First-principles data

Formula  Symmetry  Case  Method  Remark  Lattice thermal conductivity at 200 K [W/(m K)]  Lattice thermal conductivity at 400 K [W/(m K)]  Lattice thermal conductivity at 600 K [W/(m K)]
zinc-blende indium(III) arsenide  -  substitutional Ca impurity at the In site, charge -1, no free-carrier scattering, 1e20 defects/cm³  PBEsol (partly with r2SCAN force constants) + T-matrix and Boltzmann transport  the same calculation in r2SCAN missed its lab check on dopants that give free carriers; the defect's scattering is probably a little low; the host's gap nearly or wholly closes in this functional  13.2  7.49  5.18
diamond-cubic Ge  Fd-3m  Pt on Ge's site, neutral, 1e20 defects/cm³  r2SCAN + T-matrix and Boltzmann transport  this method missed its lab check; rough, as its electronic state depends on the k-points  20.0  14.5  11.4
β-silicon nitride  P63/m, #176  substitutional Er impurity at the Si site, charge -1, no free-carrier scattering, 1e20 defects/cm³, averaged over directions  HSE06 (partly with r2SCAN force constants) + T-matrix and Boltzmann transport  the same calculation in r2SCAN missed its lab check on dopants that give free carriers; the defect's scattering is probably a little low; this method makes the pure crystal's conductivity far too high  58.7  43.0  34.2
4H-silicon carbide  -  substitutional Zn impurity at the C site, 4H polytype, hexagonal (h) C site, charge +1, 3 unpaired electrons, no free-carrier scattering, 1e20 defects/cm³, averaged over directions  PBEsol (partly with r2SCAN force constants) + T-matrix and Boltzmann transport  the same calculation in r2SCAN missed its lab check on dopants that give free carriers; the defect's scattering is probably a little low; leaves out scattering by the defect's spin or reorientation; from a small supercell, whose images affect the defect strongly  244  119  83.3
cubic boron phosphide  -  Si interstitial, neutral, 1e20 defects/cm³  HSE06 (partly with r2SCAN force constants) + T-matrix and Boltzmann transport  the same calculation in r2SCAN missed its lab check; from a small supercell, whose images affect the defect strongly  304  137  96.5
boron nitride (BN)  F-43m, #216  As interstitial, charge -1, no free-carrier scattering, 1e20 defects/cm³  HSE06 (partly with r2SCAN force constants) + T-matrix and Boltzmann transport  the same calculation in r2SCAN missed its lab check on dopants that give free carriers; the defect's scattering is probably a little low; from a small supercell, whose images affect the defect strongly  434  232  204
zinc-blende GaP  F-43m  In on Ga's site, neutral, 1e20 defects/cm³  PBEsol (partly with r2SCAN force constants) + T-matrix and Boltzmann transport  the same calculation in r2SCAN missed its lab check  72.3  37.0  25.0
alpha-aluminum oxide  R-3c, #167  substitutional Mg impurity at the Al site, charge -1, no free-carrier scattering, 1e20 defects/cm³, averaged over directions  r2SCAN + T-matrix and Boltzmann transport  this method missed its lab check on dopants that give free carriers; the defect's scattering is probably a little low  72.8  26.3  16.7
carbon (C)  Fd-3m, #227  substitutional Be impurity, charge -2, no free-carrier scattering, 1e20 defects/cm³  r2SCAN + T-matrix and Boltzmann transport  this method missed its lab check on dopants that give free carriers  2840  967  682
zinc-blende AlP  F-43m  Mg on Al's site, charge -1, no free-carrier scattering, 1e20 defects/cm³  r2SCAN + T-matrix and Boltzmann transport  this method missed its lab check on dopants that give free carriers; the defect's scattering is probably a little low  118  56.2  36.9
c-silicon  -  Li interstitial, charge +1, no free-carrier scattering, 1e20 defects/cm³  r2SCAN + T-matrix and Boltzmann transport  this method missed its lab check on dopants that give free carriers  236  98.7  62.6
aluminum antimonide (AlSb)  F-43m, #216  substitutional Si impurity at the Al site, charge +1, no free-carrier scattering, 1e20 defects/cm³  HSE06 (partly with r2SCAN force constants) + T-matrix and Boltzmann transport  the same calculation in r2SCAN missed its lab check on dopants that give free carriers; the defect's scattering is probably a little low  75.4  38.2  24.4